At the r2SCAN level, La2W2O9 [P21/c] shows a G-modulus of 50 GPa and an E of 133 GPa. At the r2SCAN+rVV10 level, AgHg₂AlS₄ [I4̄] shows a G-modulus of 16 GPa and an E of 44 GPa. According to r2SCAN, CuCrTiSe4 [Imma] has a G-modulus of 32 GPa and an E of 85 GPa. According to r2SCAN, BaBi₂O₆ [P3̄1m] has a G-modulus of 32 GPa and an E of 84 GPa. At the r2SCAN+rVV10 level, Ba₂Cu₂ThTe₅ [C2/m] shows a G-modulus of 22 GPa and an E of 57 GPa. According to r2SCAN, Sc₄PdZn₃ [P4/mmm] has a G-modulus of 47 GPa and an E of 121 GPa. According to r2SCAN+U, Zn₂CoTeO₆ [C2/c] has a G-modulus of 57 GPa and an E of 149 GPa. According to r2SCAN, KNa₂PS₄ [P4̄2₁c] has a G-modulus of 16.3 GPa and an E of 39.9 GPa. According to r2SCAN, TiV₂Mn [Immm] has a G-modulus of 48 GPa and an E of 133 GPa. At the r2SCAN level, MnMo₂S₄ [C2/m] shows a G-modulus of 54 GPa and an E of 134 GPa. At the r2SCAN+rVV10 level, Zr₃Te₂ [I4/mmm] shows a G-modulus of 38 GPa and an E of 92 GPa. According to r2SCAN, Nb₇B₄C₄ [Immm] has a G-modulus of 201 GPa and an E of 490 GPa. According to r2SCAN+rVV10, InBi [F-43m] has a G-modulus of 16 GPa and an E of 43 GPa. As measured, W2N (fcc, Fm-3m) has a Young's modulus of 295 GPa (film, 298 K, nanoindentation). According to r2SCAN, W2N [P63/mmc] has a G-modulus of 141 GPa and an E of 376 GPa. According to r2SCAN, GdFeO3-type BiRhO₃ has a G-modulus of 68 GPa and an E of 182 GPa. At the r2SCAN+rVV10 level, Mg₂ZnS₃ [Cc] shows a G-modulus of 24 GPa and an E of 64 GPa.